crystal, space group, functional, remark, result
WTa6, "I4/mmm, No. 139", EAM (force field), -, polycrystalline shear modulus in the Voigt-Reuss-Hill approximation 75.35 GPa; Hill-averaged Young's modulus 201.2 GPa; elastic tensor component C11 272.6 GPa; elastic tensor component C12 166.4 GPa; elastic tensor component C13 167.2 GPa; elastic tensor component C33 288.0 GPa
Zn2Ge3, "C2/m, No. 12", PET-OMat-S (machine-learned potential), -, polycrystalline shear modulus in the Voigt-Reuss-Hill approximation 13.46 GPa; Hill-averaged Young's modulus 37.63 GPa; Poisson's ratio from the Hill-averaged bulk and shear moduli 0.397; vL (polycrystal) 3.546 km/s; polycrystalline transverse sound velocity 1.464 km/s; θD from the mean sound velocity 186.7 K
MgHgMn2Te4, "R3m, No. 160", MACE-MPA-0+D3(BJ) (machine-learned potential), not the ground state, polycrystalline shear modulus in the Voigt-Reuss-Hill approximation 11.54 GPa; Hill-averaged Young's modulus 31.53 GPa; elastic tensor component C11 60.35 GPa; elastic tensor component C12 32.86 GPa; elastic tensor component C13 26.36 GPa; elastic tensor component C33 62.50 GPa
Pt8Cu, "I4/mmm, No. 139", EAM (force field), -, polycrystalline shear modulus in the Voigt-Reuss-Hill approximation 72.42 GPa; Hill-averaged Young's modulus 200.0 GPa; elastic tensor component C11 386.7 GPa; elastic tensor component C12 205.5 GPa; elastic tensor component C13 246.4 GPa; elastic tensor component C33 350.4 GPa
Fr2NiH4, "I4/mmm, No. 139", r²SCAN, -, polycrystalline shear modulus in the Voigt-Reuss-Hill approximation 5.09 GPa; Hill-averaged Young's modulus 13.53 GPa; elastic tensor component C11 16.18 GPa; elastic tensor component C12 10.67 GPa; elastic tensor component C13 9.87 GPa
MnFe4Pt2Ni, "Pm, No. 6", MACE-MPA-0 (machine-learned potential), -, polycrystalline shear modulus in the Voigt-Reuss-Hill approximation 76.44 GPa; Hill-averaged Young's modulus 199.2 GPa; highest Gamma-point phonon wavenumber of the calculated cell 253.1 cm^-1; total energy with respect to the Pmmm-ordered phase 4.896 meV atom⁻¹; Poisson's ratio from the Hill-averaged bulk and shear moduli 0.303; vL (polycrystal) 4.831 km/s
ZrPtSi, "P-62m, No. 189", PBEsol, -, polycrystalline shear modulus in the Voigt-Reuss-Hill approximation 91.49 GPa; Hill-averaged Young's modulus 237.7 GPa; elastic tensor component C11 310.8 GPa; elastic tensor component C12 143.7 GPa; elastic tensor component C13 142.6 GPa; elastic tensor component C33 297.0 GPa
W5TaNi2, "P-4m2, No. 115", EAM (force field), -, polycrystalline shear modulus in the Voigt-Reuss-Hill approximation 102.9 GPa; Hill-averaged Young's modulus 268.7 GPa; elastic tensor component C11 452.5 GPa; elastic tensor component C12 112.2 GPa; elastic tensor component C13 118.0 GPa; elastic tensor component C33 469.7 GPa